Computed values

CaIr2Zn9 [I4_1/amd] / r2SCAN / Ca 3d partial density of states at the Fermi level per eV per Ca atom 0.42 / Ir 5d partial density of states at the Fermi level per eV per Ir atom 0.51 / Zn 3d partial density of states at the Fermi level per eV per Zn atom 0.010